DFT results

With HSE06, we obtain for Mg on Hf's site next to W on Hf's site in HfZrO4 [Pc] (polar orthorhombic phase, Hf and Zr in alternate (001) planes, charge -2, spin 1, about C1 symmetry) a total spin population on the Hf atoms of 0.02 electrons, a total spin population on the Mg atoms of 0.00 electrons, a total spin population on the O atoms of 0.40 electrons, a total spin population on the W atoms of 1.52 electrons and a total spin population on the Zr atoms of 0.05 electrons.
Calculations on the reaction NO* → N* + O* on Ir(100) with RPBE//rev-vdW-DF2 yield an Ea from the adsorbed reactant of 0.54 eV.
With PBEsol ΔSCF on r2SCAN+rVV10 geometries, we obtain for a C atom (bonded to 2 H, and to O and Al of the surface) of intact adsorbed CH2 on pristine α-Al2O3(0001) (at a coverage of 0.73/nm²) a C 1s BE (vs. E_vac of the adsorbate-free surface, one-point calibration to experiment) of 289.81 eV.
With r2SCAN on r2SCAN+rVV10 geometries, we obtain for the reaction Sr-O + NH3 → Sr-NH2 + H-O of one molecule with one Sr-O bond in amorphous-phase SrTiO3 (one scissile bond of 2.41 Å picked for a low-energy TS, attacked Sr centre bearing 7 O, departing O bearing 2 Ti and 1 Sr at 106° and 159° to the scissile bond) (remark: barely checked against measurements; a learned potential made the glass; other bonds change too; probably about 0.2 eV too low, to judge by coupled cluster on molecules; the search is unsure in glasses with a metal; the attacked bond doesn't fully break) a reaction barrier measured from the free molecule and the empty glass of 0.71 eV.
With PBEsol on r2SCAN geometries, we obtain for Be diffusion by exchange with a vacancy in ZrB2 [No. 191] (occupying the Zr lattice site, associated with a missing Zr atom) (remark: the same calculation in r2SCAN missed its lab check; may not be converged with the cell's size; an upper bound) an activation energy for diffusion with a frozen-in vacancy concentration of 4.44 eV.
With ωB97X-D3(BJ), we obtain for the reactant complex of the gas-phase protolysis Ti(N(CH3)2)2Cl2 + CH3OH → Ti(N(CH3)2)(CH3O)Cl2 + HN(CH3)2 (calculated as a singlet) a distance between the Ti and N atoms whose bond is broken in the reaction of 1.85 Å, a Mayer bond index of the Ti-N bond that the reaction cleaves of 1.15, a distance between the H and O atoms whose bond is broken in the reaction of 0.97 Å, a Mayer bond index of the H-O bond that the reaction cleaves of 0.93, a separation of the titanium and oxygen atoms between which the reaction forms a bond of 2.33 Å and a Mayer bond order of the Ti–O bond formed in the reaction of 0.26.
Calculations on an O atom (bonded to 2 In and 2 Ga; 2.60 Å from the defect) at an O vacancy (charge 0; the missing O was bonded to 3 In and 1 Ga; nearest metals In at 1.7 Å, Ga at 2.1 Å, In at 2.3 Å, In at 2.4 Å and Ga at 3.0 Å) in amorphous In-Ga oxide (In:Ga = 1:2) with r²SCAN (remark: not checked against measurements; a learned potential made the glass; with the core hole its sign may differ) yield an initial-state contribution to the O 1s binding energy shift from the average over O atoms in the defect-free film of -0.02 eV and an O 1s binding energy shift without final-state effects, relative to the same atom in the absence of the defect of 0.28 eV.
Calculations on a single gas-phase pair of neutral Lu and Ta atoms (lowest-energy electronic solution found, head-on encounter, energy as ECM) with scalar-relativistic ωB97M-V (remark: not checked against measurements) yield a turning-point distance for a collision energy of 300 eV of 0.969 Å, a turning-point distance for a collision energy of 1000 eV of 0.748 Å and a turning-point distance for a collision energy of 3000 eV of 0.571 Å.
With PBEsol on HSE06 geometries, we obtain for Sn incorporated on the Ga sublattice paired with Li incorporated on the Ga sublattice in beta-Ga2O3 [No. 12] (charge 0, spin 1/2, on the Ga site with 6 O at a mean 2.00 Å and the Ga site with 6 O at a mean 2.00 Å, about C1 symmetry, nucleus: Sn with 6 O at 1.96 to 2.14 Å, part of the defect, 4.79 Å from the atom with the most spin) (remark: the isotropic part lacks core polarization) an isotropic component of the tin-119 hyperfine tensor of 8.42 MHz and an anisotropic ¹¹⁹Sn hyperfine coupling constant b (A∥ = a + 2b) of -0.33 MHz.
Calculations on the reaction Ni(s) + Zn(C2H5)2(g) → NiZn(s) + 3/2 C(s) + 5/2 CH4(g) with RPBE//rev-vdW-DF2 (remark: this method missed its lab check, putting depositions too far uphill) yield a reaction energy (electronic) of -2.32 eV, a Gibbs free energy of reaction at 200 °C and 1 bar partial pressure of each gas of -3.06 eV, a Gibbs free energy of reaction at 300 °C and 1 bar partial pressure of each gas of -3.20 eV and a Gibbs free energy of reaction at 400 °C and 1 bar partial pressure of each gas of -3.33 eV.
Calculations on an H atom in an interstitial position near the boundary between orthorhombic Hf0.5Zr0.5O2(100) and amorphous Al2O3 (o-Hf0.5Zr0.5O2, d = 6.5 Å from interface 1, coordinated by 1 O for q = +1 and by 1 Hf + 1 Zr for q = -1) with HSE06 (remark: one site in one model; a metastable level; the H stays a proton, with its electrons on the stack's own atoms; its depth differs with its charge; this method missed its lab check; includes rebonding) yield a frozen-geometry 0 → +1 transition level above the valence-band top of orthorhombic Hf0.5Zr0.5O2 of 4.12 eV, a relaxation energy after the vertical transition from charge 0 to +1 of 1.24 eV and a mass-weighted displacement ΔQ between charge states +1 and 0 of 7.3 amu^½ Å.
Calculations on BAs [No. 216] (compressed along the [100] axis, cell otherwise free to relax) with RPBE yield a true compressive stress at 12% compression of 24.2 GPa, a true compressive stress at 14% compression of 26.3 GPa, a true compressive stress at 16% compression of 27.9 GPa, a true compressive stress at 18% compression of 29.0 GPa, a true compressive stress at 20% compression of 29.6 GPa and a true compressive stress at 22% compression of 30.0 GPa.
Calculations on Ti on Al's site in rhombohedral LaAlO3 [R-3c] (net spin 0 μB at charge +1 and 1 μB at charge 0) with r²SCAN (remark: such barriers missed their lab check, and real ones can be far lower) yield a classical barrier to electron trapping by the defect in charge state +1, from configuration-coordinate curves of 0.00 eV, a non-radiative electron-capture barrier by Marcus theory, starting from charge state +1 of 0.00 eV, a classical barrier to hole trapping by the defect in charge state 0, from configuration-coordinate curves of 1.90 eV and a Marcus barrier for hole capture in charge state 0 of 1.97 eV.
With harmonic transition-state theory on optB88-vdW//rev-vdW-DF2, we obtain for the reaction Al(N(CH3)2)3* → Al(N(CH3)2)2* + N(CH3)2* on Al-terminated θ-CuAl2(001) precovered with 3.8 N(CH3)2 per nm² (surface cell area 1.83 nm²) (remark: the same calculation in rev-vdW-DF2 missed its lab check on clean surfaces' barriers; the surface itself rearranges; the layer rearranges into a higher form than its reference, and a lower one may exist; may be too fast, as any rise to the separated fragments isn't counted) a log10 k_fwd (s⁻¹) at 200 °C of 2.7, a log10 k_fwd (s⁻¹) at 300 °C of 4.4, a log10 k_fwd (s⁻¹) at 400 °C of 5.7 and a log10 of the reactive sticking probability at 300 °C, assuming no blocking by the layer of -6.7.
With ωB97X-D3(BJ), we obtain for gaseous PtCp2 (name: bis(cyclopentadienyl)platinum) a Hirshfeld charge on Pt of 0.28 e and a net Hirshfeld charge per cyclopentadienyl (Cp) ligand of -0.14 e.
With r²SCAN, we obtain for an In atom (bonded to 5 O and 1 H; to 6 O without the defect; 2.00 Å from the defect) at an O vacancy with one H 4.6 Å away (charge -1; as H on metal; the missing O was bonded to 3 In and 1 Zn; the metals nearest to the vacant site are In at 1.7 Å, In at 2.3 Å, In at 2.5 Å, In at 2.5 Å and Zn at 3.5 Å) in amorphous In-Zn oxide (In:Zn = 1:1) (remark: such values missed their lab check, which had only other elements; a learned potential made the glass; it may ionize in a larger cell; metals trap two of the electrons, and in HSE06 such forms are almost never as stable as charge +1) an indium-115 quadrupolar coupling C_Q of 124 MHz and an EFG asymmetry parameter η of 0.38.